Computed values

1. chlorinated α-Al2O3(0001) (5.1 terminal Cl/nm², 5.1 bridging OH/nm²), surface Al atom (bonded to 3 O and 2 Cl; 1.9 Å below the adsorbate-free surface's top heavy atom) beside the adsorbed product of the step O-H* + Zr(NMe2)4 → O-Zr(NMe2)3* + HNMe2, surface coverage 0.73 nm⁻²: r2SCAN+rVV10 (remark: the product may have lower forms) shortest bond length Al-O 1.77 Å, longest bond length Al-O 2.03 Å, shortest bond length Al-Cl 2.26 Å, longest bond length Al-Cl 2.31 Å